First-principles data

| crystal | space group | method | result |
|---|---|---|---|
| lanthanum manganite (LaMnO3) | R-3c | r2SCAN+U | first-neighbor distance r(Mn–O) 2.00 Å; first-neighbor distance r(La–O) 2.43 Å |
| scandium telluride ScTe2 | Cmcm | r2SCAN+rVV10 | first-neighbor distance r(Sc–Te) 2.87 Å |
| scandium palladium sulfide ScPd5S | P4/mmm | r²SCAN | first-neighbor distance r(Pd–S) 2.48 Å; dNN(Pd–Pd) 2.81 Å; first-neighbor distance r(Sc–Pd) 2.81 Å |
| intermetallic BaNiIrCu | R3m | r²SCAN | first-neighbor distance r(Ni–Ir) 2.45 Å; first-neighbor distance r(Ir–Cu) 2.47 Å; first-neighbor distance r(Ba–Ni) 2.95 Å |